Computed values

Crystal	Case	Theory	Ferroelectric polarization Ps along c, half of the total reversal 2P_s [μC cm⁻²]	Average relative displacement of anions and cations on polarization reversal [Å]	Mean effective charge of an anion over its switching displacement [e]
ZnS in the wurtzite structure	stress-free, uniform polarization reversal through the layered hexagonal structure	r2SCAN+rVV10	64.2	1.569	-1.98
AlN (wurtzite), Y content 8.33% of cation sites	ε = -3% (biaxial), (0001) film, Al44Y4N48 SQS supercell, collective wurtzite-to-wurtzite inversion via the layered-hexagonal geometry	r2SCAN+rVV10	142.5	1.282	-2.90